DFT results

## BaPtPb (space group P213), on the lattice of BaPtGe
r2SCAN results
mean distance to the nearest neighbour: 2.741 Å
mean distance from the Pb site to its 3 nearest neighbours: 2.537 Å

## orthorhombic CdHg$_{3}$MgSe$_{5}$ (space group Imm2), under 4.5 GPa pressure
r2SCAN results
lattice constant a: 4.259 Å
lattice constant b: 4.259 Å
lattice constant c: 29.44 Å
density: 7.050 g/cm³
mean distance to the nearest neighbour: 2.575 Å
shortest distance from Cd to its first shell of neighbours: 2.593 Å

## tetragonal Ca$_{3}$Al$_{2}$O$_{6}$ (space group I4/mmm)
MACE-MPA-0+D3(BJ) (machine-learned potential) results
elastic constant C44: 81.56 GPa
Poisson's ratio (Hill average): 0.260

## rhombohedral Fe$_{3}$Pd$_{4}$ (space group R3)
r2SCAN results
formation energy: -0.09 eV/atom

## hexagonal LaCuGe (space group P6$_{3}$/mmc)
HSE06 results
density of states within about 0.2 eV of the Fermi level: 0.172 states/eV per atom

## BeCu2SiTeSe3 (space group P1), P1 order with 50% unlike pairs
PET-OMat-S (machine-learned potential) results
volume: 21.8 Å³/atom

## monoclinic MnReB$_{8}$ (space group P2/m)
r2SCAN results
density: 7.008 g/cm³
mean distance to the nearest neighbour: 1.812 Å
lattice constant a: 4.776 Å
lattice constant b: 2.954 Å
lattice constant c: 5.502 Å
β of the conventional cell: 90.22 °

## triclinic C$_{2}$H$_{8}$ClNOGe (space group P$\bar{1}$), under 4.5 GPa pressure
HSE06+D3 results
volume: 8.7 Å³/atom